Simulation summary

Calculations on the reaction N2H4 → NHNH2* + H* (dissociative adsorption) on unpassivated Ge(100) p(2×2) surface with buckled dimers (1.28 nm² slab cell) with r²SCAN+rVV10 yield a zero-point correction to the activation barrier (from the adsorbed state) of -0.21 eV, a zero-point correction to the transition-state energy (relative to the separated reactants) of -0.12 eV, a zero-point correction to the adsorption energy before reaction of 0.09 eV and a zero-point correction to the reaction energy (from the separated reactants to the product) of -0.08 eV.
With r²SCAN+rVV10, we obtain for the reaction O-H* + AlMe2Cl → O-AlMe2* + HCl (first ligand exchange) on α-cristobalite SiO2(101) with a single-silanol surface concentration of 4.9 × 10¹⁴ cm⁻² (periodic cell with a 1.63 nm² cross section) a zero-point correction to the activation barrier (from the adsorbed state) of -0.02 eV, a zero-point correction to the transition-state energy (relative to the separated reactants) of 0.05 eV, a zero-point correction to the adsorption energy before reaction of 0.08 eV and a zero-point correction to the reaction energy (from the separated reactants to the separated products) of -0.06 eV.
With r²SCAN+rVV10, we obtain for the ligand transfer O* + POCl3 → O-POCl2* + Cl*, which hands Cl to a top Mg atom (originally bonded to 5 O) on clean MgO(100) (lateral cell area of 1.41 nm²) a zero-point correction to the activation barrier (from the start of the path) of -0.02 eV, a zero-point correction to the transition-state energy (relative to the separated reactants) of 0.00 eV and a zero-point correction to the reaction energy (from the separated reactants to the product) of 0.04 eV.
With r²SCAN+rVV10, we obtain for the reaction WF6 → WF5* + F* (dissociative adsorption) on monolayer MoS2, with one top S in 16 missing (1.40 nm² slab cell) (remark: the saddle covers only part of the step) a zero-point correction to the activation barrier (from the adsorbed state) of -0.03 eV and a zero-point correction to the transition-state energy (relative to the separated reactants) of -0.03 eV.
Calculations on the etch step (*Si)(*SiF)SiF2 + F2(g) → (*Si)SiF3 + *SiF2 (F2 breaking the Si-Si chain bond; once the site has reacted with 1 F2) on F-terminated Si(110) (one F per surface Si atom) (periodic slab with a lateral area of 1.25 nm²) with r²SCAN+rVV10 yield a zero-point correction to the activation barrier (from the adsorbed state) of -0.02 eV, a zero-point correction to the transition-state energy (relative to the separated reactants) of 0.00 eV and a zero-point correction to the adsorption energy before reaction of 0.02 eV.
With r²SCAN+rVV10, we obtain for the etch step *InF + F2(g) → *InF-F + F (on 1 P), where F is shared with In (F2 splitting its F-F bond; once the site has reacted with 1 F2) on clean InP(110) (lateral cell area of 1.47 nm²) (remark: the saddle covers only a later part of the step) a zero-point correction to the activation barrier (from the start of the path) of 0.00 eV and a zero-point correction to the transition-state energy (relative to the separated reactants) of 0.04 eV.
With r²SCAN+rVV10, we obtain for the etch step (*N)2(*NH)SiF + HF(g) + NH3(g) → (*N)(*NH)SiF2 + *NH + NH3(g) (HF breaking the Si-N back bond (to *N), with NH3 as the proton's relay) on β-Si3N4(0001) slab covered with 6.0 F/nm² and 6.0 NH/nm² (periodic slab with a lateral area of 1.50 nm²) a zero-point correction to the activation barrier (from the adsorbed state) of 0.01 eV, a zero-point correction to the transition-state energy (relative to the separated reactants) of 0.16 eV and a zero-point correction to the co-adsorption energy of both molecules before reaction of 0.16 eV.
Calculations on the reaction NH3 → NH2* + H* (dissociative adsorption) on bare Re(0001) facet (1.05 nm² slab cell) with r²SCAN+rVV10 yield a zero-point correction to the activation barrier (from the adsorbed state) of -0.21 eV, a zero-point correction to the transition-state energy (relative to the separated reactants) of -0.09 eV, a zero-point correction to the adsorption energy before reaction of 0.11 eV and a zero-point correction to the reaction energy (from the separated reactants to the product) of -0.03 eV.
With r²SCAN+rVV10, we obtain for the etch step CHF3(g) → CHF2 (on 3 W) + F (on 3 W) (CHF3 breaking its C-F bond) on adsorbate-free WC(0001) ending in a top layer of W (lateral cell area of 0.88 nm²) a zero-point correction to the activation barrier (from the adsorbed state) of -0.10 eV, a zero-point correction to the transition-state energy (relative to the separated reactants) of -0.08 eV, a zero-point correction to the adsorption energy before reaction of 0.01 eV and a zero-point correction to the reaction energy (from the separated reactants to the product) of -0.11 eV.
Calculations on the reaction H* + H* → H2(g) (recombinative desorption) at two bonded surface atoms (Al-H and As-H) on otherwise uncovered AlAs(110) (periodic cell with a 1.36 nm² cross section) with r²SCAN+rVV10 yield a zero-point correction to the activation barrier of -0.07 eV and a zero-point correction to the reaction energy (to the separated products) of -0.11 eV.
With r²SCAN+rVV10, we obtain for the etch step CH2F2(g) → CH2F (on 1 La and 1 O) + F (on 3 La), with the surface's La-O formed (CH2F2 breaking its C-F bond) on clean La2O3(0001) (hexagonal polymorph) (periodic slab with a lateral area of 1.20 nm²) a zero-point correction to the activation barrier (from the adsorbed state) of -0.07 eV, a zero-point correction to the transition-state energy (relative to the separated reactants) of -0.03 eV, a zero-point correction to the adsorption energy before reaction of 0.04 eV and a zero-point correction to the reaction energy (from the separated reactants to the product) of 0.04 eV.
With r²SCAN+rVV10, we obtain for the etch step SF4(g) → F (on 2 Sr) + F (on 3 Sr and 1 Ti) + SF2 (on 2 O and 2 Sr), with the surface's Ti-O, Sr-O and Sr-O parted (SF4 breaking its S-F bond) on SrO termination of the clean tetragonal SrTiO3(001) surface (lateral cell area of 1.21 nm²) (remark: the path starts from an adduct; the saddle covers only a later part of the step) a zero-point correction to the activation barrier (from the start of the path) of -0.01 eV.